Task: estimate the PBE result for orthorhombic Pb4S3Se [No. 65] (biaxial ε_∥ = -3%, (001) plane).
Answer: energy relative to the unstrained structure 16.26 meV per atom and mean in-plane stress σ_∥ (positive = tensile) -3.247 GPa

Task: estimate the WC result for tetragonal LiSrGaP2 [No. 119] (+2% uniaxial deformation along [110]).
Answer: energy relative to the unstrained structure 1.811 meV per atom and σ_uniaxial (tensile > 0) 1.510 GPa

Task: estimate the PET-OMat-S (machine-learned potential) result for orthorhombic GdScO3 (+0.8% uniaxial deformation along [010]).
Answer: energy relative to the unstrained structure 0.417 meV per atom and σ_uniaxial (tensile > 0) 1.251 GPa

Task: estimate the PBE result for rhombohedral MgSiN2 [No. 160] (biaxial ε_∥ = +3%, (0001) plane).
Answer: energy relative to the unstrained structure 21.53 meV per atom and mean in-plane stress σ_∥ (positive = tensile) 9.929 GPa